First-principles data

| crystal | symmetry | functional | result |
|---|---|---|---|
| ScZr<sub>2</sub>Zn<sub>9</sub> | R-3m | r2SCAN | resistivity × MFP, worst axis 17.5 ×10⁻¹⁶ Ω m²; current spin polarization -8 % |
| TaCu4Au5 | P4/mmm | r2SCAN | resistivity × MFP, worst axis 17.0 ×10⁻¹⁶ Ω m² |
| CaScRh | P4/nmm | r2SCAN | resistivity × MFP, worst axis 28.5 ×10⁻¹⁶ Ω m² |
| Ca<sub>2</sub>Ga<sub>3</sub>Si | Pmm2 | r2SCAN | resistivity × MFP, worst axis 31.7 ×10⁻¹⁶ Ω m² |
| Ba<sub>2</sub>NiPt<sub>4</sub>Ge<sub>3</sub> | P-4m2 | r2SCAN | resistivity × MFP, worst axis 69.8 ×10⁻¹⁶ Ω m² |
| Ba<sub>2</sub>Pd<sub>4</sub>SnAs<sub>3</sub> | P-4m2 | r2SCAN | resistivity × MFP, worst axis 36.6 ×10⁻¹⁶ Ω m² |
| Sc<sub>5</sub>GeTe<sub>5</sub> | C2/m | r2SCAN+rVV10 | resistivity × MFP, worst axis 44.5 ×10⁻¹⁶ Ω m² |
| TiV3 | P4/nmm | r2SCAN | resistivity × MFP, worst axis 32.7 ×10⁻¹⁶ Ω m² |
| Ba3CaAg2 | C2/m | r2SCAN | resistivity × MFP, worst axis 52.2 ×10⁻¹⁶ Ω m²; current spin polarization -10 % |
| Sc<sub>4</sub>ZrNi<sub>5</sub> | P4/mmm | r2SCAN | resistivity × MFP, worst axis 10.0 ×10⁻¹⁶ Ω m² |
| Ca<sub>3</sub>ZnGa<sub>3</sub>Ge<sub>2</sub> | P-62m | r2SCAN | resistivity × MFP, worst axis 27.3 ×10⁻¹⁶ Ω m² |
| YScSe<sub>2</sub> | R-3m | r2SCAN | resistivity × MFP, worst axis 11.2 ×10⁻¹⁶ Ω m² |
| Pd<sub>6</sub>In<sub>2</sub>As | P-62m | r2SCAN | resistivity × MFP, worst axis 17.7 ×10⁻¹⁶ Ω m² |
| SrCaPtZn | Amm2 | r2SCAN | resistivity × MFP, worst axis 25.4 ×10⁻¹⁶ Ω m² |
| Y2Sc2CBi2 | I4/mmm | r2SCAN | resistivity × MFP, worst axis 27.2 ×10⁻¹⁶ Ω m²; current spin polarization 36 % |
| BaFeAl<sub>4</sub> | Pmma | r2SCAN | resistivity × MFP, worst axis 64.3 ×10⁻¹⁶ Ω m² |